DFT results

Compound	Functional	Remark	Intrinsic activation energy of the surface step, from the adsorbed reactant [eV]	Transition-state energy relative to the gas-phase reactant [eV]
dissociation step *AlH(CH3)Cl → *AlHCl + *CH3 on the (111) facet of Al3Sc terminated by both Al and Sc	r2SCAN+rVV10//rev-vdW-DF2	the same calculation in rev-vdW-DF2 missed its lab check	0.72	-1.15